DFT results

Compound, Symmetry, Case, Functional, Remark, Result
HfC, Fm3̄m, substitutional Ag impurity at the C site, r2SCAN, not checked against measurements, dissolution energy of Ag with bulk Ag and diamond as reference states 5.29 eV
non-crystalline In–Ga–Zn oxide with [In]:[Ga]:[Zn] = 3:1:1, -, "In atom (bonded to 5 O; 3.67 Å from the defect) at an O vacancy with one H 2.2 Å away (charge -1; as H on metal; the missing O was bonded to 2 In and 1 Zn; the metals nearest to the vacant site are In at 1.6 Å, Zn at 1.7 Å, In at 2.4 Å, Ga at 3.3 Å and In at 3.5 Å)", LAK on r²SCAN geometries, "such values missed their lab check, which had only other elements; a learned potential made the glass; it may ionize in a larger cell; metals trap two of the electrons, and in HSE06 such forms are almost never as stable as charge +1", ¹¹⁵In nuclear quadrupole coupling constant (C_Q) 304 MHz
antipolar orthorhombic Pbca Hf₀.₅Zr₀.₅O₂ with a thulium cation fraction of 6.25% and a compensating oxygen-vacancy concentration of 1.56% of O sites, -, "cell and ions relaxed to zero stress, single Hf₁₅Zr₁₅Tm₂O₆₃ SQS cell", r²SCAN+rVV10, -, average Bader charge of Tm 2.20 e; average Bader charge of Hf 2.73 e; average Bader charge of Zr 2.69 e; average Bader charge of O -1.36 e
ZnGaInO₄, P2/m, "substitutional F impurity at the O site paired with interstitial F, ordered cation arrangement, O site bonded to 2 Ga and 2 Zn at 1.99 Å on average, net magnetization 1 μB (q = +1), 0 μB (q = 0)", r2SCAN, one charge would lose its carrier to a band, mass-weighted lattice relaxation ΔQ between the +1 and 0 charge states 1.69 amu^½ Å; peak atomic displacement for the +1/0 charge-state pair 0.23 Å
substitutional Nb at the Hf site in an amorphous HfO₂ stack between TiN(001) electrodes with 5.2 extra O/nm², -, "2.6 Å from the outermost electrode layer at interface 1, site with 1 N + 7 O nearest neighbours, areal density 8.6×10¹³ cm⁻²", r2SCAN, one site in one model; not checked against measurements, formation energy at the electrode's Fermi level (against bcc Nb and hcp Hf) 2.63 eV
CH₂CH* → CH₂* + CH* on Co/Si-terminated CoSi₂(110), -, -, harmonic transition-state theory on r²SCAN+rVV10//rev-vdW-DF2, the same calculation in rev-vdW-DF2 missed its lab check on barriers, "log10(kf/s⁻¹) at 200 °C 1.0; log10(kf/s⁻¹) at 300 °C 3.0; log10(kf/s⁻¹) at 400 °C 4.5; log10(k_rev/s⁻¹) at 300 °C, per site at unit coverages 0.2"
amorphous CaMgSi2O6, -, "reaction Si-O + HF → Si-F + H-O of one molecule with one Si-O bond, at one 1.6 Å bond picked for a low transition state, with the attacked Si bonded to 4 O, and the leaving O to 1 Si and 2 Ca at angles of 94° and 134° to the bond", PBE0-D3(BJ) on r²SCAN+rVV10 geometries, a learned potential made the glass, calculated Γ-point band gap of the cell before the molecule is introduced 6.39 eV; calculated Γ-point band gap of the supercell in the pre-reaction complex 6.57 eV
AlH(CH₃)₂* → AlH(CH₃)* + CH₃* step on Al-terminated Al₃Ta(110) already holding 8.6 CH₃O* per nm², -, surface cell area 1.4 nm², rev-vdW-DF2, "this method missed its lab check on clean surfaces' barriers; the layer has a lower arrangement that the search missed; the surface itself rearranges; the layer rearranges into a higher form than its reference, and a lower one may exist; only an estimate, as no saddle converged; it binds differently on the clean surface", "transition-state destabilisation relative to the clean surface, both energies referenced to the gas (positive = less stable) 1.75 eV"
"BCl3 adsorbed on bare Si(111), with adatoms and rest atoms (2×2)", -, "coverage 0.65 per nm², reacted: split into BCl2 (on Si) and Cl (on Si), 1 B-Cl bond opened", r²SCAN+rVV10, this method missed its lab check; other products may be lower, adsorption energy of the reacted state relative to the gas-phase molecule (negative if exothermic) -1.94 eV
wurtzite CdS, -, substitutional Bi impurity at the Cd site, DD-RSH-CAM, -, "nearest-neighbour distance dNN of Bi (neighbour: S), charge +2 2.59 Å; displacement of Bi from the lattice site in charge state +2 0.05 Å; nearest-neighbour distance dNN of Bi (neighbour: S), charge +1 2.67 Å; displacement of Bi from the lattice site in charge state +1 0.03 Å; nearest-neighbour distance dNN of Bi (neighbour: S), charge 0 2.67 Å; displacement of Bi from the lattice site in charge state 0 0.69 Å"
clean GaSb(110) slab, -, "etch step (*Sb)2(*SbBr)GaBr → the surface without it + GaBr(g) (GaBr leaving; once the site has reacted with 1 Br2), 1.58 nm² surface cell", r²SCAN+rVV10, it's only for a move to another site; the saddle may be that of another motion, ZPVE correction to the reaction barrier -0.03 eV
non-crystalline In–Ga–Zn oxide with [In]:[Ga]:[Zn] = 5:1:3, -, "O atom (bonded to 2 In and 2 Zn; 2.65 Å from the defect) at an O vacancy holding two H (charge 0; as two H on metals; the missing O was bonded to 2 In, 1 Ga and 1 Zn; nearest metals Zn at 2.1 Å, Ga at 2.1 Å, In at 2.2 Å, In at 2.3 Å and In at 3.4 Å)", r2SCAN, such values missed their lab check; a learned potential made the glass, ¹⁷O QCC (C_Q) 2.24 MHz; ηQ 0.59
4H-SiC, P63mc, "C on Si's site next to Cl on C's site, 4H polytype, charge +2, spin 1/2, on the hexagonal site of Si and the quasi-cubic site of C, about Cs symmetry", HSE06, -, sum of C atomic spin populations 0.70 electrons; sum of Cl atomic spin populations 0.02 electrons; sum of Si atomic spin populations 0.28 electrons
interfacial Si dangling bond (O₂Si back-bonds) at the Si(111)/SiO₂ interface, -, "1.4 Å into the amorphous SiO2 from interface 1, total charge 0, reaction: Si-H → H in one of that atom's back bonds", r2SCAN, one path at one site in one model; the same calculation in HSE06 missed its lab check, activation barrier in the forward direction 2.62 eV; reverse barrier 0.64 eV; energy change of the reaction (products minus reactants) 1.98 eV
hydroxylated bixbyite In₂O₃(111) surface with 3.4 bridging OH groups per nm², -, "surface O atom (bonded to 3 In, and to Ga of the adsorbate; 0.4 Å below the adsorbate-free surface's top heavy atom) beside the adsorbed product of the step O-H* + GaEt3 → O-GaEt2* + C2H6, at a coverage of 0.56/nm²", r²SCAN+rVV10, the product may have lower forms, minimum O–In bond length 2.16 Å; distance from O to its farthest bonded In neighbor 2.32 Å; surface–adsorbate O–Ga bond length 1.93 Å
non-crystalline In–Ga–Zn oxide with [In]:[Ga]:[Zn] = 1:3:6, -, "Zn atom (bonded to 4 O; 2.73 Å from the defect) at interstitial H (charge +1; as a hydroxyl; nearest metals Ga at 2.2 Å, Zn at 2.3 Å, Zn at 2.3 Å, Zn at 2.7 Å and Zn at 2.8 Å)", r2SCAN, "not checked against measurements; a learned potential made the glass; includes a lasting rearrangement of the glass; without the cell's charged background, about 0.2 eV higher per unit of positive charge; with the core hole its sign may differ", "initial-state contribution to the Zn 1s binding energy shift from the average over Zn atoms in the defect-free film 0.37 eV; ΔEB(Zn 1s, initial state) with respect to the same site in the defect-free cell 0.08 eV"